Q: What does GGA-PBEsol give for the Sc_{Ni} defect in L12 Ni₃Ge (space group #221) (1/24 substitution)?
A: The substitution energy is 0.00 eV.

Task: estimate the PET-MAD-S 1.6 (machine-learned potential) result for Rh₂Pt₅ (space group #12).
Answer: formation energy -0.05 eV per atom

Q: What does HSE06 give for V₅Pd₇(110) surface (space group #12) (10.3 Å thick film)?
A: The density of states within about 0.2 eV of the Fermi level is 0.571 states/eV per atom.

Q: What does GGA-PBEsol give for Ca4Ir2Rh2AlGa (space group C2)?
A: The longitudinal speed of sound in a polycrystal is 4.551 km/s, the transverse speed of sound in a polycrystal is 2.379 km/s and the elastic Debye temperature is 292.1 K.

Task: estimate the r2SCAN+SOC result for LaRhSiN(100) surface (space group #129) (5.9 Å thick film).
Answer: work function 3.38 eV

Q: What does rVV10 give for Hf₄Ta₄TeSe₃ (space group #107)?
A: The volume is 21.7 Å³ per atom.

Task: estimate the HSEsol result for the Cu_{Ni} defect (site 2 of 4) in RhCo₅Ni₄ (space group #1) (1/12 substitution).
Answer: density of states within about 0.4 eV of the Fermi level 0.308 states/eV per atom, spin polarisation near the Fermi level -37.54 %, net spin moment of the cell 42.05 μB and largest spin moment on one atom 2.274 μB

Q: What does r²SCAN give for NiCo (space group P2/m)?
A: The formation energy is -0.01 eV per atom.